Task: estimate the rev-vdW-DF2 result for Mo(CH₂CHCHCH₂)(ads) → Mo(ads) + CH₂CHCHCH₂(ads) on Mo(110) (remark: this method missed its lab check).
Answer: activation barrier relative to the adsorbed reactant 0.66 eV

Q: What does optB88-vdW//rev-vdW-DF2 give for the reaction NH3* → NH2* + H* on Ru(10-15) precovered with 8.9 O per nm² (1.35 nm² cell) (remark: the same calculation in rev-vdW-DF2 missed its lab check on clean surfaces' barriers; the layer rearranges into a higher form than its reference, and a lower one may exist; the barrier may be too high, as the path starts above the reactants' lowest state; the search may have missed a lower arrangement of the layer)?
A: The activation barrier relative to the adsorbed reactant is 1.72 eV and the reverse Ea relative to isolated adsorbed products is 1.06 eV.